DFT results

At the MS-PBEl level, a neutral lanthanum interstitial in InZn2La2 (space group P4/mbm, No. 127) (30-atom supercell, referenced to the pure elements) (remark: doubtful: it includes the strain energy of another functional's geometry) shows a formation energy of 1.89 eV. According to DFT-r2SCAN, neutral antisite aluminum on the phosphorus sublattice in Al2InNP2 (space group I-4m2, No. 119) (30-atom supercell, referenced to the pure elements) has a formation energy of 3.63 eV.